[r²SCAN+U and HSE06] gadolinium chromium borate (R32, no. 155) (remark: signs depend on the cell's orientation): piezoelectric matrix element e11 (stress-charge form) = -0.67 C/m², piezoelectric matrix element e14 (stress-charge form) = 0.35 C/m²
[DFT (r2SCAN)] rhombohedral silver tantalate (R3c, no. 161) (remark: signs depend on the cell's orientation): piezoelectric matrix element e15 (stress-charge form) = 5.28 C/m², piezoelectric matrix element e22 (stress-charge form) = 4.85 C/m², piezoelectric matrix element e31 (stress-charge form) = 6.61 C/m², piezoelectric matrix element e33 (stress-charge form) = 7.78 C/m²
[DFT (r2SCAN)] Hf2Pd2GaBi (I-42d, no. 122) (remark: signs depend on the cell's orientation): piezoelectric matrix element e14 (stress-charge form) = -0.24 C/m², piezoelectric matrix element e36 (stress-charge form) = -0.14 C/m²
[DFT (r2SCAN)] CsVO2(SeO3) (P21, no. 4) (remark: signs depend on the cell's orientation): piezoelectric matrix element e14 (stress-charge form) = -0.06 C/m², piezoelectric matrix element e16 (stress-charge form) = 0.06 C/m², piezoelectric matrix element e21 (stress-charge form) = 0.01 C/m², piezoelectric matrix element e22 (stress-charge form) = 0.10 C/m², piezoelectric matrix element e23 (stress-charge form) = 0.01 C/m², piezoelectric matrix element e25 (stress-charge form) = 0.09 C/m²
[DFT (r2SCAN)] MgAl2GeN4 (I-42m, no. 121) (remark: signs depend on the cell's orientation): piezoelectric matrix element e14 (stress-charge form) = -0.49 C/m², piezoelectric matrix element e36 (stress-charge form) = -0.66 C/m²
[r²SCAN and HSE06] CaFeOS (P63mc) (remark: signs depend on the cell's orientation): piezoelectric matrix element e15 (stress-charge form) = 0.65 C/m², piezoelectric matrix element e31 (stress-charge form) = 0.37 C/m², piezoelectric matrix element e33 (stress-charge form) = -0.41 C/m²
[DFT (r2SCAN)] alpha-quartz-type boron arsenate (remark: signs depend on the cell's orientation): piezoelectric matrix element e11 (stress-charge form) = 0.19 C/m², piezoelectric matrix element e14 (stress-charge form) = 0.10 C/m²
[DFT (r2SCAN)] ZrTi2O6 (P1, no. 1) (remark: signs depend on the cell's orientation): piezoelectric matrix element e11 (stress-charge form) = -0.48 C/m², piezoelectric matrix element e12 (stress-charge form) = -0.74 C/m², piezoelectric matrix element e13 (stress-charge form) = -0.48 C/m², piezoelectric matrix element e14 (stress-charge form) = 0.07 C/m², piezoelectric matrix element e15 (stress-charge form) = -0.09 C/m², piezoelectric matrix element e16 (stress-charge form) = -0.02 C/m²
[r²SCAN+U] Zn2Mo3O8 (P63mc, no. 186) (remark: signs depend on the cell's orientation): piezoelectric matrix element e15 (stress-charge form) = 0.11 C/m², piezoelectric matrix element e31 (stress-charge form) = 0.23 C/m², piezoelectric matrix element e33 (stress-charge form) = 0.13 C/m²
[DFT (r2SCAN)] strontium metasilicate (P212121, no. 19) (remark: signs depend on the cell's orientation): piezoelectric matrix element e14 (stress-charge form) = -0.09 C/m², piezoelectric matrix element e25 (stress-charge form) = -0.04 C/m², piezoelectric matrix element e36 (stress-charge form) = -0.18 C/m²
[r²SCAN+U and HSE06] Zn2V3O8 (P1, no. 1) (remark: signs depend on the cell's orientation): piezoelectric matrix element e31 (stress-charge form) = 0.35 C/m², piezoelectric matrix element e32 (stress-charge form) = 0.14 C/m², piezoelectric matrix element e33 (stress-charge form) = 0.05 C/m², piezoelectric matrix element e34 (stress-charge form) = -0.06 C/m², piezoelectric matrix element e35 (stress-charge form) = -0.33 C/m², piezoelectric matrix element e36 (stress-charge form) = -0.10 C/m²
[DFT (r2SCAN)] TlBiP2S6 (P21, no. 4) (remark: signs depend on the cell's orientation): piezoelectric matrix element e14 (stress-charge form) = -0.09 C/m², piezoelectric matrix element e16 (stress-charge form) = 0.45 C/m², piezoelectric matrix element e21 (stress-charge form) = 0.65 C/m², piezoelectric matrix element e22 (stress-charge form) = 1.13 C/m², piezoelectric matrix element e23 (stress-charge form) = 0.21 C/m², piezoelectric matrix element e25 (stress-charge form) = -0.03 C/m²
[r²SCAN+rVV10 and r²SCAN] niobium oxytrichloride (P-421m, no. 113) (remark: signs depend on the cell's orientation): piezoelectric matrix element e14 (stress-charge form) = 0.00 C/m², piezoelectric matrix element e36 (stress-charge form) = 0.03 C/m²
[r²SCAN+U and HSE06] barium monoferrite (Cmc21, no. 36) (remark: signs depend on the cell's orientation): piezoelectric matrix element e15 (stress-charge form) = -0.01 C/m², piezoelectric matrix element e24 (stress-charge form) = 0.01 C/m², piezoelectric matrix element e31 (stress-charge form) = 0.06 C/m², piezoelectric matrix element e32 (stress-charge form) = -0.07 C/m², piezoelectric matrix element e33 (stress-charge form) = 0.67 C/m²
[r²SCAN+rVV10 and r²SCAN] ordered Ge0.5Si0.5As0.5P0.5 (P3m1, no. 156) (remark: signs depend on the cell's orientation): piezoelectric matrix element e15 (stress-charge form) = 0.03 C/m², piezoelectric matrix element e22 (stress-charge form) = 0.15 C/m², piezoelectric matrix element e31 (stress-charge form) = -0.05 C/m², piezoelectric matrix element e33 (stress-charge form) = 0.03 C/m²
[r²SCAN+rVV10 and r²SCAN] AgCu3In4Te8 (P1, no. 1) (remark: signs depend on the cell's orientation): piezoelectric matrix element e11 (stress-charge form) = 0.00 C/m², piezoelectric matrix element e12 (stress-charge form) = 0.02 C/m², piezoelectric matrix element e13 (stress-charge form) = -0.02 C/m², piezoelectric matrix element e14 (stress-charge form) = -0.02 C/m², piezoelectric matrix element e15 (stress-charge form) = 0.00 C/m², piezoelectric matrix element e16 (stress-charge form) = 0.00 C/m²
[DFT (r2SCAN)] Mg3CdS4 (P-43m) (remark: signs depend on the cell's orientation): piezoelectric matrix element e14 (stress-charge form) = 0.30 C/m²
[DFT (r2SCAN)] brownmillerite barium indate (remark: signs depend on the cell's orientation): piezoelectric matrix element e15 (stress-charge form) = -0.34 C/m², piezoelectric matrix element e24 (stress-charge form) = -0.08 C/m², piezoelectric matrix element e31 (stress-charge form) = -0.55 C/m², piezoelectric matrix element e32 (stress-charge form) = -0.16 C/m², piezoelectric matrix element e33 (stress-charge form) = 0.39 C/m²
[DFT (r2SCAN)] Ca2MoO5 (C2, no. 5) (remark: signs depend on the cell's orientation): piezoelectric matrix element e14 (stress-charge form) = -0.05 C/m², piezoelectric matrix element e16 (stress-charge form) = -0.04 C/m², piezoelectric matrix element e21 (stress-charge form) = 0.01 C/m², piezoelectric matrix element e22 (stress-charge form) = 0.62 C/m², piezoelectric matrix element e23 (stress-charge form) = -0.16 C/m², piezoelectric matrix element e25 (stress-charge form) = 0.09 C/m²
[r²SCAN+rVV10 and r²SCAN] AgInGa4Te8 (C2, no. 5) (remark: signs depend on the cell's orientation): piezoelectric matrix element e34 (stress-charge form) = -0.05 C/m², piezoelectric matrix element e36 (stress-charge form) = 0.01 C/m²
[DFT (r2SCAN)] rhombohedral BaTiO3 (R3m) (remark: signs depend on the cell's orientation): piezoelectric matrix element e15 (stress-charge form) = -4.27 C/m², piezoelectric matrix element e22 (stress-charge form) = 2.10 C/m², piezoelectric matrix element e31 (stress-charge form) = -2.22 C/m², piezoelectric matrix element e33 (stress-charge form) = -3.46 C/m²
[DFT (r2SCAN)] CaMg2MoN4 (Pmn21, no. 31) (remark: signs depend on the cell's orientation): piezoelectric matrix element e15 (stress-charge form) = 0.08 C/m², piezoelectric matrix element e24 (stress-charge form) = 0.41 C/m², piezoelectric matrix element e31 (stress-charge form) = 0.59 C/m², piezoelectric matrix element e32 (stress-charge form) = 0.32 C/m², piezoelectric matrix element e33 (stress-charge form) = -1.19 C/m²
[DFT (r2SCAN)] Cu2Al2Se3S (C2) (remark: signs depend on the cell's orientation): piezoelectric matrix element e14 (stress-charge form) = 0.00 C/m², piezoelectric matrix element e16 (stress-charge form) = -0.04 C/m², piezoelectric matrix element e21 (stress-charge form) = -0.03 C/m², piezoelectric matrix element e22 (stress-charge form) = 0.06 C/m², piezoelectric matrix element e23 (stress-charge form) = 0.10 C/m², piezoelectric matrix element e25 (stress-charge form) = 0.03 C/m²
[DFT (r2SCAN)] Ag3TiF7 (R3m) (remark: signs depend on the cell's orientation): piezoelectric matrix element e15 (stress-charge form) = 0.05 C/m², piezoelectric matrix element e22 (stress-charge form) = -0.25 C/m², piezoelectric matrix element e31 (stress-charge form) = 0.02 C/m², piezoelectric matrix element e33 (stress-charge form) = 0.17 C/m²